First-principles data

Q: What does CCSD(T)//ωB97X-D3(BJ) give for the gas-phase dissociation TeMe(NHMe) → Te(NHMe) + CH3 (remark: not checked against measurements)?
A: The bond dissociation energy D_0 is 2.14 eV.

Task: estimate the B2GP-PLYP-D3(BJ)//ωB97X-D3(BJ) result for the gas-phase dissociation C5Me5H → C5Me5 + H (parent molecule: pentamethylcyclopentadiene) (remark: not checked against measurements).
Answer: bond dissociation energy D_0 3.27 eV

Task: estimate the PBE0-D3(BJ)//ωB97X-D3(BJ) result for the gas-phase dissociation WCp(CO)2 → WCp(CO) + CO (remark: not checked against measurements; a ground state's spin is unsure).
Answer: bond dissociation energy D_0 2.62 eV

Task: estimate the CCSD(T)//ωB97X-D3(BJ) result for the gas-phase dissociation TaH2Cl → TaH2 + Cl (remark: not checked against measurements; a ground state's spin is unsure).
Answer: bond dissociation energy D_0 5.25 eV

Task: estimate the B2GP-PLYP-D3(BJ)//ωB97X-D3(BJ) result for the gas-phase dissociation TeMe(SiH3) → Te(SiH3) + CH3 (remark: not checked against measurements).
Answer: bond dissociation energy D_0 2.14 eV

Task: estimate the CCSD(T)//ωB97X-D3(BJ) result for the gas-phase dissociation RuCl(CO)3 → RuCl(CO)2 + CO (remark: not checked against measurements).
Answer: bond dissociation energy D_0 1.16 eV

Q: What does B2GP-PLYP-D3(BJ)//ωB97X-D3(BJ) give for the gas-phase dissociation RuH2(PF3)2 → RuH2(PF3) + PF3 (remark: not checked against measurements)?
A: The bond dissociation energy D_0 is 1.77 eV.

Task: estimate the r²SCAN-D4//ωB97X-D3(BJ) result for the gas-phase dissociation BCl2(dmae) → BCl(dmae) + Cl (dmae: 2-dimethylaminoethoxo) (remark: not checked against measurements).
Answer: bond dissociation energy D_0 4.97 eV

Q: What does r²SCAN-D4//ωB97X-D3(BJ) give for the gas-phase dissociation Ir(Me-amd)(C2H4)2 → Ir(C2H4)2 + Me-amd (Me-amd: N,N'-dimethylacetamidinato) (remark: not checked against measurements)?
A: The bond dissociation energy D_0 is 3.38 eV.

Task: estimate the B2GP-PLYP-D3(BJ)//ωB97X-D3(BJ) result for the gas-phase dissociation InEtCl → InEt + Cl (remark: not checked against measurements).
Answer: bond dissociation energy D_0 2.84 eV

Q: What does B2GP-PLYP-D3(BJ)//ωB97X-D3(BJ) give for the gas-phase dissociation CuCp2 → CuCp + Cp (remark: not checked against measurements)?
A: The bond dissociation energy D_0 is 1.45 eV.

Q: What does r²SCAN-D4//ωB97X-D3(BJ) give for the gas-phase dissociation CHClBr2 → CHBr2 + Cl (remark: not checked against measurements)?
A: The bond dissociation energy D_0 is 3.02 eV.